SiOS in R-3 | r2SCAN | ΔHf -1.8 eV/atom
V5K3O10 in P1 | PBE | volumetric mass density 3.79 g/cm3 | signed distance to the hull of all other phases (positive above) 49 meV/atom | cohesion energy 5.58 eV/atom | DOS at the Fermi level 0.25 per eV per atom